Q: What does PBEsol on HSE06 geometries give for a F substitutional on O adjacent to a Ca substitutional on Al in sapphire (Al2O3) (charge +1, spin 1/2, about C1 symmetry, nucleus: F with 2 Al at 1.83 to 1.99 Å and 1 Ca at 2.10 Å, part of the defect, 5.73 Å from the atom with the most spin) (remark: in a test radical the isotropic part was over 25% off the all-electron value)?
A: The isotropic ¹⁹F hyperfine coupling a is -0.96 MHz and the axial ¹⁹F hyperfine coupling b (A∥ = a + 2b) is 0.75 MHz.

Task: estimate the PBEsol on HSE06 geometries result for a P substitutional on C adjacent to a F substitutional on C in 4H-SiC (4H polytype, charge +1, spin 1/2, on the quasi-cubic site of C and the quasi-cubic site of C, about C1 symmetry, nucleus: F with 1 Si at 1.63 Å, part of the defect, 2.23 Å from the atom with the most spin) (remark: in a test radical the isotropic part was over 25% off the all-electron value).
Answer: isotropic ¹⁹F hyperfine coupling a 432 MHz and axial ¹⁹F hyperfine coupling b (A∥ = a + 2b) 42.2 MHz